DFT results

K2HfH6 (space group P-62m), Co at the Hf position, in equilibrium with the phases into which the crystal would decompose
functional: r2SCAN with HSE06 band edges
remark: further charges may be stable
defect formation energy ΔH_D,q (q = +3, E_F = E_V): -0.25 eV
defect formation energy ΔH_D,q (q = +2, E_F = E_V): 0.30 eV
defect formation energy ΔH_D,q (q = +1, E_F = E_V): 1.18 eV
defect formation energy ΔH_D,q (q = 0, E_F = E_V): 4.03 eV
defect formation energy ΔH_D,q (q = -1, E_F = E_V): 7.01 eV
defect formation energy ΔH_D,q (q = -2, E_F = E_V): 11.74 eV

La3CuGeSe7 (space group P6_3), H interstitial, in the growth that favours it most
functional: r2SCAN+rVV10 with HSE06 band edges
remark: further charges may be stable
defect formation energy ΔH_D,q (q = +1, E_F = E_V): 0.81 eV
defect formation energy ΔH_D,q (q = -1, E_F = E_V): 2.89 eV

(0001) NiNb3S6 surface (space group P6_322), outermost layer half a layer of Ni, subsurface 3 S
functional: r2SCAN
local magnetic moment of the topmost Ni atoms: 0.83 μB

Na2TiF6 (space group P321), (11-20) surface, ending in Na over Na2F4, from the bulk band edges
functional: HSE06
E_vac − E_VBM: 9.65 eV